With rev-vdW-DF2, we obtain for the band of the O-H stretch of weakly hydrogen-bonded OH bonded to Si (the 3rd highest in wavenumber of 3 such; one mode per cell) at the reacting site after the step Zr-O-H* + HfCl4 → Zr-O-HfCl3* + HCl (earlier: ZrCl4 binds at O-H and loses Cl as HCl, then H2O replaces the grafted group's Cl with OH, releasing HCl (three times)) on low-cristobalite SiO₂(101) (single-silanol coverage: 4.9 nm⁻²) (1.6 nm² cell) (remark: not checked against measurements; the product may have lower forms) an infrared intensity (per cell, field normal to the surface) of 180 km/mol.